Computed values

- Pt3Se4S4 (R3, No. 146): DFT (r2SCAN) (remark: doubtful: the cell and its end members may not have kept one structure) E_mix (ref. Pt3Se8 and Pt3S8, both R-3) 25.25 meV per atom
- Pt3Se2S6 (P1, No. 1): MACE-MPA-0 (machine-learned potential) (remark: doubtful: the cell and its end members may not have kept one structure) E_mix (ref. Pt3Se8 and Pt3S8, both R-3) 22.21 meV per atom